At the rev-vdW-DF2 level, AcBbA BcCaB-stacked bilayer In2S3 (α-In2Se3 structure) with the tetrahedral sides facing each other (under a vertical pressure of 2 GPa, sites lettered from the bottom, anions in capitals) (remark: not checked against measurements; a layer's own planes slip at some shifts, so it may keep its form only by symmetry) shows a vdW gap d_vdW (atomic plane to atomic plane) of 2.681 Å, an electrostatic potential jump from the vacuum below to the vacuum above of 16.0 mV, an interlayer shear mode of rigid layers of 21.2 cm^-1, a rigid-layer breathing mode frequency of 36.6 cm^-1 and a ⟨φ⟩_top − ⟨φ⟩_bottom (layer averages of the electrostatic potential at the atoms) of 16.4 mV.
At the rev-vdW-DF2 level, the reaction Ru(C2H5)Cp(CO)2* + O* → Ru(C2H5)Cp(CO)* + CO2* on Ru(10-11) (remark: this method puts whole depositions too far uphill; a bond is so stretched that an adsorbate may be little more than its pieces) shows a reaction energy at infinite separation of the adsorbed species of 0.07 eV.
At the HSE06 on r2SCAN geometries level, an In atom (with a share of the trapped electrons; neighbours O at 2.12, 2.15, 2.18 and 2.20 Å; nearest metal In at 2.77 Å; 4.55 Å from the defect) at interstitial H (charge -1; as a hydroxyl; nearest metals In at 2.5 Å, Zn at 2.5 Å, In at 2.6 Å, In at 2.7 Å and In at 3.0 Å) in a-In-Zn-O (cation ratio In:Zn = 2:1) (remark: such values missed their lab check, which had only other elements; a learned potential made the glass; it may ionize in a larger cell; metals trap two of the electrons, and in HSE06 such forms are almost never as stable as charge +1) shows a C_Q(¹¹⁵In) of -168 MHz and an asymmetry parameter of the nuclear quadrupole interaction of 0.61.
At the RPBE on r2SCAN geometries level, bismuth diffusing by the vacancy mechanism in rhodium aluminide (space group Pm-3m) (on Rh's site, paired with a vacancy of Rh, rich limits set by the pure elements or spontaneous vacancies, ignoring other compounds) (remark: the same calculation in r2SCAN missed its lab check; may not be converged with the cell's size; an upper bound; diffusion in real samples may be far faster) shows an activation energy for diffusion including vacancy formation in the rhodium-rich limit of 4.24 eV and an activation energy for diffusion including vacancy formation in the aluminum-rich limit of 2.66 eV.
According to rev-vdW-DF2, the reaction Rh(MeCp)(chd)* → Rh(cyclo[C(CH2)CHCHCHCH])(chd)* + H* on Rh(111) precovered with 7.6 O per nm² (1.57 nm² cell, chd: 1,3-cyclohexadiene) (remark: the layer has a lower arrangement that the search missed; the barrier may be too high, as the path starts above the reactants' lowest state; the layer rearranges into a higher form than its reference, and a lower one may exist; the search may have missed a lower arrangement of the layer) has a dTS(C-H), breaking bond of 1.48 Å, a TS imaginary mode frequency with a frozen slab (absolute value) of 895 cm^-1, a total net Bader charge of the adsorbed species in the TS geometry of 0.42 e and a ZPE correction to the forward barrier of -0.18 eV.
According to RPBE, barium zirconate (space group Pm-3m) (cubic perovskite structure, in tension along [100], other stresses relaxed) (remark: the same calculation in r2SCAN missed its lab check; in r2SCAN an instability sets in before the peak) has a theoretical tensile strength, taken at the first true-stress peak of 17.0 GPa.
At the r2SCAN on HSE06 geometries level, a nitrogen–calcium defect pair (N_O–Ca_Ga) in β-gallium oxide (space group C2/m) (charge +3, spin 1/2, on the O site with 3 Ga at a mean 1.91 Å and the Ga site with 6 O at a mean 2.00 Å, about C1 symmetry, nucleus: Ga with 4 O at 1.78 to 2.02 Å, 2.76 Å from the atom with the most spin) shows an e²qQ/h for ⁶⁹Ga of 58.1 MHz and a ∫(ρ↑ − ρ↓) dV over the atom's Voronoi cell of 0.010 electrons.
According to transition-state theory on RPBE with r2SCAN+rVV10's prefactor, a single Bi adatom at a B step (with a triangular microfacet) of Cu(111) (remark: the same calculation in r2SCAN+rVV10 missed its lab check on barriers; only a scale, as the barrier is under 3 kT) has an intralayer hop rate per path on the terrace, 25 °C of 3.5e+11 s⁻¹, an intralayer hop rate per path on the terrace, 100 °C of 4.4e+11 s⁻¹, an intralayer hop rate per path on the terrace, 250 °C of 5.5e+11 s⁻¹ and an intralayer hop rate per path on the terrace, 400 °C of 6.3e+11 s⁻¹.
According to LAK on r2SCAN geometries, an In atom (bonded to 5 O; 2.60 Å from the defect) at two interstitial H from a split H2 (charge 0; as one H on metal and a hydroxyl; the metals nearest to either H are Zn at 1.7 Å, Zn at 1.8 Å, Zn at 2.2 Å, In at 2.6 Å and In at 2.8 Å) in amorphous multicomponent oxide with In, Ga and Zn cations in a mole ratio of 2:1:3 (remark: such values missed their lab check, which had only other elements; a learned potential made the glass; the sign means little, as η is near 1) has a C_Q(¹¹⁵In) of -195 MHz.
According to harmonic transition-state theory on rev-vdW-DF2, the reaction NH3* → NH2* + H* on Ir(111) precovered with 1.9 hfac per nm² (1.61 nm² cell, hfac: hexafluoroacetylacetonate) (remark: this method missed its lab check on clean surfaces' barriers) has a log10 of the forward rate constant in s⁻¹ at 200 °C of -1.5, a log10 of the forward rate constant in s⁻¹ at 300 °C of 1.1 and a log10 of the forward rate constant in s⁻¹ at 400 °C of 2.9.
According to DFT-HSE06, As on Si's site next to Cl on C's site in 4H-SiC (space group P63mc) (4H polytype, charge +1, spin 1/2, on the hexagonal site of C and the hexagonal site of Si, about Cs symmetry, nucleus: C with 4 Si at 1.86 to 1.89 Å, 4.39 Å from the atom with the most spin, mean of 2 alike) has an isotropic ¹³C hyperfine coupling constant of 24.0 MHz, an anisotropic ¹³C HFC A_aniso (A∥ = A_iso + 2A_aniso) of 1.06 MHz, a ∫(ρ↑ − ρ↓) dV over the atom's Voronoi cell of 0.013 electrons, an atomic s spin population ρs (PAW sphere) of 0.004 electrons and a p-orbital spin population in the atom's PAW sphere of 0.005 electrons.
According to r2SCAN with semicore states, an O atom (bonded to 3 Ga at 1.88 to 1.91 Å) in a-Ga-Zn-O (cation ratio Ga:Zn = 2:1) (defect-free, quenched sample 8) (remark: such values missed their lab check; a learned potential made the glass) has a ¹⁷O NMR quadrupolar coupling parameter C_Q of 5.32 MHz.
At the DFT-HSE06 level, palladium on the titanium site (Pd_Ti) in tetragonal strontium titanate (charge -2, spin 1, about Ci symmetry, nucleus: O with 1 Ti at 1.80 Å, 1 Pd at 2.12 Å and 4 Sr at 2.64 to 2.89 Å, 2.12 Å from the atom with the most spin, mean of 6 alike) (remark: some of the distortion may be the host's own) shows an a_iso(¹⁷O) of -43.7 MHz, a ¹⁷O anisotropic HFCC A_aniso (A∥ = A_iso + 2A_aniso) of -6.39 MHz, a CQ(¹⁷O) of -1.82 MHz, a nuclear quadrupole coupling asymmetry η of 0.13, a ∫(ρ↑ − ρ↓) dV over the atom's Voronoi cell of 0.076 electrons and an atomic s spin population ρs (PAW sphere) of 0.010 electrons.
At the transition-state theory on HSE06-D3(BJ)//r2SCAN+rVV10 level, the etch step (*Si)2(*SiH)SiF + HF(g) → (*Si)(*SiH)SiF2 + *SiH (HF breaking the Si-Si back bond; doped with P; P in place of a subsurface Si, two bonds from the site) on Si(100)-(2×1), with one H on each dimer atom (1.18 nm² cell) (remark: r2SCAN+rVV10 missed its lab check on barriers; a state is metallic, and so sensitive to the k-mesh; for very heavy doping, and the dopant's effect is uncertain by about 0.1 eV; its electronic state is in doubt) shows a log₁₀[r(1 Torr, 25 °C)/s⁻¹] for reaction from the gas phase (r per free site) of -19.2, a log₁₀[r(1 Torr, 250 °C)/s⁻¹] for reaction from the gas phase (r per free site) of -9.5, a log₁₀[r(1 Torr, 600 °C)/s⁻¹] for reaction from the gas phase (r per free site) of -4.3, a log10 of the rate constant in s⁻¹ for reaction from the adsorbed state at 25 °C of -14.6, a log10 of the rate constant in s⁻¹ for reaction from the adsorbed state at 250 °C of -2.9 and a log10 of the rate constant in s⁻¹ for reaction from the adsorbed state at 600 °C of 3.3.
According to DFT-r2SCAN, germanium on the zinc site (Ge_Zn) in cubic zinc selenide (charge +2) has an average Bader charge of 4 Se atoms 2.4 Å from the defect center of -0.68 e and an average Bader charge of 11 Zn atoms 4.1 Å from the defect center of 0.81 e.
According to rev-vdW-DF2, diffusion of the interstitial O in bulk NiAl (remark: the same calculation in r2SCAN missed its lab check) has a diffusion barrier of 0.12 eV.
According to r2SCAN+rVV10, a single Ni adatom on monolayer 1T-SnS2 (remark: may depend on the cell and k-mesh) has a nearest-neighbor S distance at the saddle point of the minimum-barrier hop of 2.18 Å, a saddle-point height over the outermost atom of the clean surface, lowest-energy hopping path of 0.77 Å, an atoms-in-molecules (AIM) charge at the saddle point of the minimum-barrier hop of 0.50 e and an absolute Hirshfeld spin moment of the adatom at the saddle point of the easiest hop of 0.65 μB.
According to rev-vdW-DF2, the band of the Si-O stretch of O bonded to Hf and Si (mixed with the Si-O stretch of OH bonded to Si; the lower in wavenumber of 2 such; one mode per cell) at the reacting site before the step (O)2Hf(NEtMe)2* + H2O → (O)2Hf(NEtMe)(OH)* + HNEtMe (earlier: Hf(NEtMe)4 binds at O-H and loses NEtMe as HNEtMe, then the grafted group loses NEtMe as HNEtMe to another O-H) on amorphous SiO2 with 4.1 OH per nm² (1.5 nm² cell) (remark: such values missed their lab check in r2SCAN+rVV10; one small patch, and a learned potential made the glass) has a band position (harmonic approximation) of 969 cm^-1.
At the r2SCAN on HSE06 geometries level, Sc on Ga's site next to interstitial N in wurtzite GaN (space group P63mc) (charge +1, spin 1, about Cs symmetry, nucleus: Sc with 6 N at 2.03 to 2.64 Å, part of the defect, 2.12 Å from the atom with the most spin) shows a ∫(ρ↑ − ρ↓) dV over the atom's Voronoi cell of 0.062 electrons.
At the r2SCAN on HSE06 geometries level, a vacancy–nitrogen defect pair (V_P–N_P) in cubic indium phosphide (space group F-43m) (charge 0, spin 1/2, about C1 symmetry, nucleus: In with 4 P at 2.56 to 2.57 Å, 4.27 Å from the atom with the most spin) (remark: this charge is never the stable one; the isotropic part lacks core polarization; in a test radical the isotropic part was over 25% off the all-electron value) shows an indium-115 isotropic HFC constant of 104 MHz and an anisotropic ¹¹⁵In hyperfine interaction constant b (A∥ = a + 2b) of 5.17 MHz.
At the CCSD(T)//ωB97X-D3(BJ) level, the gas-phase dissociation ZrCl2(OiPr) → ZrCl(OiPr) + Cl (remark: not checked against measurements; a ground state's spin is unsure) shows a BDE at 0 K of 5.43 eV.
According to CCSD(T)//ωB97X-D3(BJ), gaseous InCl(NEt2) (name: chloro(diethylamido)indium) (remark: not checked against measurements; an electronic state is unsure) has a vertical detachment energy (VDE) of the anion of 3.14 eV.
According to r2SCAN+rVV10, a free-standing (111) film of 6 cation layers cut from polar orthorhombic (Pca21) Hf0.5Zr0.5O2 (polar axis c, Hf and Zr in alternate planes, with 1 × (OH⁻ added on the positive face and H⁺ added on the negative face), doped with 2 Gd for Hf and 1 O vacancy per 45 Å² cell, dopants in the outermost cation layer at the polarization's negative face) (remark: not checked against measurements; includes a lasting rearrangement of the host; sensitive to the arrangement of H; the k-mesh can miss a band edge; 4f levels left out) has an ionisation potential at the positive polar surface of 6.57 eV, an ionization potential (IP) of the negative polar face of 5.17 eV, an EA (positive polar face) of 2.61 eV, an EA of the negatively polarized surface of 1.20 eV and a calculated electronic band gap (counting any surface states) of 4.0 eV.
At the DFT-HSE06 level, a nitrogen–nitrogen defect pair (N_O–N_O) in HZO (space group Pc) (polar orthorhombic phase, Hf and Zr in alternate (001) planes, charge +3, spin 1/2, on the O site with 2 Hf and 1 Zr at a mean 2.11 Å and the O site with 2 Hf and 2 Zr at a mean 2.19 Å, about C1 symmetry, nucleus: N with 1 N at 1.17 Å, 2 Hf at 2.26 to 2.70 Å and 1 Zr at 2.42 Å, part of the defect and with the most spin) shows a ¹⁴N principal hyperfine coupling constant (smallest in magnitude) of -15.0 MHz, a ¹⁴N HFC principal value Aii (second largest in magnitude) of -16.6 MHz, a principal ¹⁴N hyperfine coupling constant of largest magnitude of 59.5 MHz and a core-polarization correction to the ¹⁴N Fermi-contact hyperfine coupling of -25.2 MHz.